First-principles data

Bi replacing vanadium in Ti2VCN2 (P-3m1, no. 164) (1 in 4) was studied in PET-OMat-S (machine-learned potential), where its substitution energy E_sub equals 7.36 eV.
Within SCAN, Cd replacing Al (site 3 of 4) in ordered AlSe0.75S0.25 (P3m1, no. 156) (1 in 16) (remark: doubtful: it includes the strain energy of another functional's geometry) is found to have a substitution energy E_sub of 1.57 eV.
ordered NbAs0.5P0.5 (Imm2, no. 44) (under +2% of biaxial strain in the (001) plane ({001} on the underlying tetragonal axes)) was studied in PBE, where its a-axis lattice constant equals 3.453 Å, its b lattice parameter equals 3.502 Å and its unit cell dimension c equals 11.39 Å.
Within MACE-MPA-0 (machine-learned potential), Fe5Ni (R-3m, no. 166) is found to have a stiffness matrix element C11 of 71.03 GPa, a stiffness matrix element C12 of 71.34 GPa, a stiffness matrix element C13 of 73.56 GPa, a stiffness matrix element C33 of 93.28 GPa and a stiffness matrix element C44 of 24.08 GPa.
the titanium orthosilicate(1 0 0) surface (Cmmm, no. 65) (12.6 Å film) was studied in r2SCAN, where its conduction band minimum below the vacuum level equals 6.27 eV.
Ta replacing W (site 2 of 3) in ordered W0.5Mo0.5Si2 (P2, no. 3) (1 in 6) was studied in WC (remark: doubtful: it includes the strain energy of another functional's geometry), where its substitution energy E_sub equals -0.58 eV.
Within LDA, Hg replacing Ga in indium gallium zinc oxide (R3m, no. 160) (1 in 4) (remark: doubtful: the moment doesn't fit the electron count, so bands are partly filled on this k-mesh) is found to have a computed widest band gap in the vicinity of the Fermi level of 0.534 eV and a computed E_LUMO − E_HOMO of 0.000 eV. Experimentally, undoped InGaZnO4 (R-3m) has a band gap of 3.5 eV (single crystal).
The (100) surface of TiMoC (I-4m2) (4.2 Å film) was studied in PBEsol, where its density of states within about 0.2 eV of the Fermi energy equals 0.722 states/eV per atom.
ordered CaBr0.5Cl1.5 (Pm, no. 6) was studied in PBEsol, where its mass density equals 2.590 g/cc, its average nearest-neighbor distance ⟨d_NN⟩ equals 2.745 Å, its a-axis lattice constant equals 6.276 Å, its b lattice parameter equals 4.170 Å, its unit cell dimension c equals 6.531 Å and its conventional-cell β equals 92.20 deg.
Within LAK, palladium diarsenide (Pa-3, no. 205) is found to have a density of states within about 0.4 eV of the Fermi energy of 0.188 states/eV per atom.
Within r2SCAN, Al substituting for Au in CoAuCuIn (F-43m) (25% Al) (remark: doubtful) is found to have a spin polarization near the Fermi level of -42.43 % and a highest spin moment of any atom of 1.436 Bohr magnetons.
the InBP2(11-20) surface (R3m, no. 160) (3.7 Å film) was studied in PBE, where its ionization potential equals 5.35 eV.